Calculated properties

Task: estimate the vdW-DF-cx result for Hf2CrMn2Fe (C2/m) (remark: doubtful: it includes the strain energy of another functional's geometry).
Answer: formation energy per atom -0.21 eV atom⁻¹